interstitial Zn near the interface of a-SiO2 on a-InGaZnO4 (interface model 2), on the a-SiO2 side, 0.7 Å from interface 1, bonds to O: 4 at charge +2, 4 at charge 0
functional: HSE06 hybrid DFT
remark: one site in one model; includes a wider rearrangement of the stack; not converged with the cell's size; this method missed its lab check
+2/0 trap level above the valence band edge of amorphous InGaZnO4: 2.36 eV
thermodynamic transition level (+2/0), energy below the conduction band minimum of amorphous InGaZnO4: 0.26 eV
+2/0 trap level above the valence band edge of amorphous SiO2: 3.80 eV
thermodynamic transition level (+2/0), energy below the conduction band minimum of amorphous SiO2: 3.68 eV

O_i point defect near the interface of a-HfO2 on a-InGaZnO4, interface 2, 0.7 Å into a-InGaZnO4, bonds to 1 Hf + 1 In + 1 O (q = +1) and to 2 Hf + 1 In (q = -2)
functional: HSE06 hybrid DFT
remark: one site in one model; one charge is only metastable; the glass itself may hold the carrier; this method missed its lab check
0/-1 trap level above the valence band edge of amorphous InGaZnO4: 2.94 eV
thermodynamic transition level (0/-1), energy below the conduction band minimum of amorphous InGaZnO4: -0.31 eV
0/-1 trap level above the valence band edge of amorphous HfO2: 2.40 eV
thermodynamic transition level (0/-1), energy below the conduction band minimum of amorphous HfO2: 3.15 eV